Formula, Symmetry, Case, Method, Remark, Substitution energy [eV]
InAl₅N₆, Cm, "Sn_Al center (site 5 of 5), 1 in 15", PBE+D3, doubtful: it includes the strain energy of another functional's geometry, 5.20